HSE06 predicts that Ta2Pd9Zn (space group P4/mmm) has a density of states within about 0.4 eV of the Fermi energy of 0.308 states/eV per atom.
PBEsol gives a neutral vacancy on the calcium sublattice in orthorhombic Ca2Ag4Al5 (space group No. 69) (33-atom cell) a density of states within about 0.4 eV of the Fermi energy of 0.346 states/eV per atom.
PBEsol predicts that niobium-site tungsten in tetragonal NbIr (space group No. 123) (12.5% W) has a density of states within about 0.4 eV of the Fermi energy of 0.744 states/eV per atom.
r2SCAN+SOC gives trigonal Au2Cu3InSn6 (space group No. 164) a density of states within about 0.4 eV of the Fermi energy of 0.385 states/eV per atom.
HSE06 predicts that W3B2 (space group P4/mbm) has a density of states within about 0.4 eV of the Fermi energy of 0.354 states/eV per atom.
rSCAN gives neutral antisite nickel on the platinum sublattice in trigonal Hf3Pt2NiAl3 (space group No. 157) (27-atom cell) a density of states within about 0.4 eV of the Fermi energy of 0.337 states/eV per atom.
PBEsol gives gold-site copper (5-fold site) in tetragonal YAu2Al4Si (space group No. 129) (1 in 8) a density of states within about 0.4 eV of the Fermi energy of 0.226 states/eV per atom.
r2SCAN gives iron-site ruthenium in tetragonal TiFePt2 (space group No. 123) (1 in 8) (remark: doubtful) a density of states within about 0.4 eV of the Fermi energy of 0.429 states/eV per atom, a spin polarization around the Fermi energy of -65.44 %, a net spin magnetic moment per cell of 15.05 μ_B and a maximum local spin moment of 2.932 μ_B.
r2SCAN predicts that a neutral Sc vacancy (next to 2 Ge, 6 Ru and 6 Sc) in Sc6Ru5Ge (space group Immm) (24-atom cell) has a density of states within about 0.4 eV of the Fermi energy of 0.517 states/eV per atom.
PBEsol predicts that monoclinic Mo2Cr3C2 (space group No. 12) has a density of states within about 0.4 eV of the Fermi energy of 0.692 states/eV per atom, a polycrystalline shear modulus in the Voigt-Reuss-Hill approximation of 160.0 GPa, an isotropic Young's modulus in the Voigt–Reuss–Hill (VRH) scheme of 412.8 GPa, a Poisson's ratio (Voigt–Reuss–Hill average) of 0.290, a longitudinal wave velocity of the polycrystalline aggregate of 7.933 km s⁻¹ and a transverse sound velocity vt of the polycrystalline aggregate of 4.316 km s⁻¹.
r2SCAN+SOC predicts that indium-site aluminum in Zr2InN MAX phase (1 in 8) has a density of states within about 0.4 eV of the Fermi energy of 0.383 states/eV per atom.
mBEEF predicts that Mo substituting for Ti in δ′-Ti2N (space group I41/amd) (1 in 20) has a density of states within about 0.4 eV of the Fermi energy of 0.494 states/eV per atom.